Computed values

Task: estimate the TASK on r²SCAN+rVV10 geometries result for an orthorhombic (Pca2_1) Hf0.5Zr0.5O2(001) ferroelectric capacitor with O-terminated IrO2(100) electrodes at zero bias (8 cation planes thick, ordered alloy, rutile IrO2 strained to fit the film, abrupt single-domain model, polarization counted from cubic fluorite, with 1/2 O added and 1/2 H added for each outermost cation at its top interface, polarized away from the top interface) (remark: not checked against measurements; the reference film became distorted at an interface).
Answer: shift of the top interface's electron barrier from the stoichiometric interface's 0.23 eV

Q: What does TASK on r²SCAN+rVV10 geometries give for a short-circuited thin-film capacitor of (001)-oriented P4mm PbTiO3 contacted by the SrO planes of two SrRuO3(001) electrodes (film of 17 cation layers ending in TiO2, SrRuO3 (cubic perovskite) electrodes matched to the film's in-plane lattice, ideal abrupt monodomain model, Nb substituted for every terminal cation at the top interface, polarized toward the bottom interface) (remark: not checked against measurements; sensitive to the k-mesh; carriers spilled into the film in r2SCAN+rVV10, so barriers and fields reflect a pinned band edge, not the interface; electrons in the film probably pin an interface's barrier; sensitive to spin in the reference capacitor; a band edge is near the Fermi level in r2SCAN+rVV10, so carriers may spill into the film in the reference capacitor)?
A: The shift of the top interface's electron barrier from the stoichiometric interface's is -1.43 eV.

Task: estimate the RPBE on r²SCAN+rVV10 geometries result for the short-circuited CoSi2/o-Hf0.5Zr0.5O2/CoSi2 heterostructure (polar Pca2_1 phase, Si-terminated electrodes, all layers (001)-oriented) (8 cation planes thick, ordered alloy, fluorite-type CoSi2 strained to fit the film, abrupt single-domain model, polarization counted from cubic fluorite, with 1/2 N added for each outermost cation at its top interface, polarized away from the top interface) (remark: not checked against measurements; the electrode is strained by up to 5.1%).
Answer: shift of the top interface's electron barrier from the stoichiometric interface's -0.31 eV

Q: What does RPBE on r²SCAN+rVV10 geometries give for a parallel-plate capacitor of wurtzite-type Al0.67Sc0.33N(0001) with both Mo(110) plates grounded (8 cation planes thick, ordered alloy with zigzag chains of the rarer cation, bcc Mo strained to fit the film, single domain, with In in place of all the outermost cations at its top interface, polarized toward the top interface) (remark: not checked against measurements; an interface reacted)?
A: The shift of the top interface's electron barrier from the stoichiometric interface's is -0.32 eV.

Task: estimate the LDA on r²SCAN+rVV10 geometries result for a ferroelectric Pca2_1 Hf0.5Zr0.5O2(001) film sandwiched between Mo(110) electrodes under short-circuit conditions (t = 8 cation layers, cation-ordered, Mo (bcc) strained to lattice-match the film, abrupt monodomain model, P = 0 for cubic fluorite, upper interface with Sc on every outermost cation site and 1/2 V_O per site, P up (toward the upper interface)) (remark: not checked against measurements; the film became distorted at an interface).
Answer: shift of the top interface's electron barrier from the stoichiometric interface's -0.62 eV